Computed values

r2SCAN+U gives NaLiCa2Mn2V4(PO4)6 [No. 1] a largest local moment of 4.31 μ_B, a net magnetization of 0.00 T and an energy of the lowest non-ferromagnetic order relative to the ferromagnetic state of -39 meV per magnetic atom.
HSE06 hybrid DFT predicts that the indium aluminum phosphide In3Al2P5 [No. 44] has a formation energy from the elements of -0.5 eV/atom.
r2SCAN+rVV10 predicts that the palladium tungsten molybdenum sulfide PdW4Mo3S14 [No. 146] has a volume of 19 Å3/atom.
r2SCAN meta-GGA predicts that the (111) surface plane of Ir-Ga-Sn compound Ir2Ga2Sn [No. 60] has a surface energy σ of 1.4 J m⁻².